Calculated properties

We ran r²SCAN+U on BiNiSc2O6 (space group R3) and found that its n(Bi 6s) per atom summed over filled states is 1.5, its mean energy of the filled bismuth 6s states measured from the valence band edge is -8.75 eV, its n(Bi 6p) per atom summed over filled states is 1.2, its mean energy of the filled bismuth 6p states measured from the valence band edge is -4.67 eV, its n(Ni 3d) per atom summed over filled states is 8.2 and its mean energy of the filled nickel 3d states measured from the valence band edge is -3.28 eV. When Mg4Pd5Sn6 (space group R3m) is calculated with r²SCAN, the average volume per atom is 21.1 Å^3/atom. We ran r²SCAN on YPd5Ge2 (space group Immm) and found that its elastic stiffness constant C44 is 36.6 GPa, its elastic stiffness constant C55 is 68.6 GPa and its elastic stiffness constant C66 is 44.8 GPa. When Sr3Ir4Si4 (space group Immm) is calculated with r²SCAN, the average volume per atom is 19.8 Å^3/atom. When (NH3)2·H2O (space group P21/c) is calculated with r²SCAN+rVV10 shifted to the HSE06 gap, the principal refractive index at 589 nm (axis close to the bc-plane normal) is 1.46, the principal index of refraction at λ = 589 nm with vibration direction 3° from c is 1.47 and the n (E ∥ b, λ = 589 nm) is 1.51. We ran r²SCAN+rVV10 on C6H3N2SBr (space group P-1) and found that its n(S 3p) per atom summed over filled states is 3.1, its mean energy of the filled sulfur 3p states measured from the valence band edge is -4.08 eV, its n(Br 4p) per atom summed over filled states is 5.0 and its mean energy of the filled bromine 4p states measured from the valence band edge is -2.42 eV. We ran r²SCAN on Sc3AgAu2 (space group P4/mmm) (remark: metallic, and in good metals electrons carry most of the heat) and found that its ratio of bulk to shear moduli (K/G) is 2.67, its P-wave velocity VP is 4.20 km s⁻¹, its transverse sound velocity is 2.10 km s⁻¹, its vm is 2.35 km s⁻¹, its Debye temperature TD is 260 K and its κ_min is 0.64 W/(m·K). We ran r²SCAN + SOC on RbTlSiS3 (space group C2/m) and found that its valence-band spin splitting Δv is 0.00 meV, its valence-band spin-splitting coefficient α is 0.00 eV Å, its spin-orbit-induced spin splitting in the conduction band is 0.00 meV and its SOC-induced spin-splitting parameter α (conduction band) is 0.00 eV Å. We ran r²SCAN on AgMg(SO4)2 (space group C2/m) and found that its average volume per atom is 12.3 Å^3/atom. When KCe2Br8 (space group P-1) is calculated with r²SCAN+U, the average volume per atom is 31.4 Å^3/atom. We ran r²SCAN on SrPdCuSi2 (space group I-4m2) and found that its volume-normalized absorption cross section of a small nanosphere in water (400–700 nm) is 27 μm²/μm³ and its volume-normalized absorption cross section of a small nanosphere in water (700–1350 nm) is 7.3 μm²/μm³. When Rb2AgCdF6 (space group I4/mmm) is calculated with r²SCAN, the mean Bader charge on rubidium atoms is 0.91 e, the mean Bader charge on silver atoms is 1.25 e, the mean Bader charge on cadmium atoms is 1.50 e and the mean Bader charge on fluorine atoms is -0.76 e. We ran r²SCAN on Cr2MnC2 (space group Cmcm) and found that its net magnetization is 0.00 Bohr magnetons per atom. We ran r²SCAN on CuMnCrS4 (space group Imma) and found that its ħω_p is 1.15 eV, its √⟨v_F²⟩ is 2.11 ×10⁵ m/s, its resistivity–mean free path product (ρλ) is 86.1 ×10⁻¹⁶ Ω m², its ωp,min is 0.98 eV, its ωp,max is 1.34 eV and its ρλ along the most favorable axis is 71.2 ×10⁻¹⁶ Ω m². We ran r²SCAN on TiCu2 (space group I4/mmm) and found that its absorptive part ε2 of the interband dielectric function averaged from 800 to 2500 nm is 30. When Sc5SiSe5 (space group C2/m) is calculated with r²SCAN, the volume-normalized absorption cross section of a small nanosphere in water (400–700 nm) is 11 μm²/μm³ and the volume-normalized absorption cross section of a small nanosphere in water (700–1350 nm) is 5.1 μm²/μm³.